We ran DFT-r2SCAN on MgGeS3 (Pnma) and found that its m$_e$* is 0.48 m_0.

When monoclinic zirconium oxide (sheared by +2.25% between the [100] and [010] axes) is calculated with mBJ, the m$_e$* is 1.84 m_0.

When K$_3$BSb$_2$ (C2/c, no. 15) is calculated with rSCAN, the m$_e$* is 0.71 m_0.

When CS14 (R-3m) (at 0.5 GPa) is calculated with HSE06+D3, the m$_e$* is 0.60 m_0.

We ran HISS on COTe (R3m, no. 160) (under 1 GPa pressure) and found that its m$_e$* is 0.86 m_0.

When Sr$_2$GeO$_4$ (strontium orthogermanate) (Fddd, no. 70) (+0.8% uniaxial deformation along [100]) is calculated with DFT-r2SCAN, the m$_e$* is 0.40 m_0.

We ran rev-vdW-DF2 on NiPS$_3$ (nickel thiophosphate) (C2/m, no. 12) (remark: doubtful) and found that its m$_e$* is 1.23 m_0.

We ran DFT-PBEsol on the cadmium lead tin sulfide Cd$_2$Pb$_3$SnS$_6$ (P3m1, no. 156) and found that its m$_e$* is 0.25 m_0.